First-principles data

| compound | system | functional | ²⁷Al C$_{Q}$ [MHz] | η$_{Q}$ | atomic spin population (Voronoi partitioning) [electrons] | s-orbital spin population in the atom's PAW sphere [electrons] | integrated p spin density inside the atomic PAW sphere [electrons] | integrated d spin density inside the atomic PAW sphere [electrons] |
|---|---|---|---|---|---|---|---|---|
| 2H-AlN | $\mathrm{Va_{N}}$–$\mathrm{Y_{Al}}$ complex, charge -2, spin 1/2, about Cs symmetry, nucleus: Al with 3 N at 1.93 to 1.99 Å, 2.84 Å from the atom with the most spin, mean of 2 alike | HSE | -7.13 | 0.31 | 0.168 | 0.033 | 0.034 | 0.004 |